Calculated properties

## In3Ga2AlAs6 (Pmm2, no. 25), neutral Al on the Ga site (Al(Ga)), 24-atom supercell, referenced to the pure elements
SCAN+rVV10 results
remark: doubtful: it includes the strain energy of another functional's geometry
formation energy E_f: -0.49 eV

## CaMg14Zr (P-6m2, no. 187), neutral Mg vacancy (V(Mg)) (next to 1 Ca, 10 Mg and 1 Zr), 32-atom supercell, referenced to the pure elements
DFT-PBEsol results
remark: doubtful
formation energy E_f: 0.64 eV